PBE gives SnSiO4 (C2) a lattice constant a of 13.28 Å, a unit cell dimension b of 5.080 Å, a lattice parameter c of 9.241 Å, a volumetric mass density of 2.998 g/cc, a nearest-neighbor distance averaged over all atoms of 1.741 Å and a conventional unit cell angle β of 131.5 deg.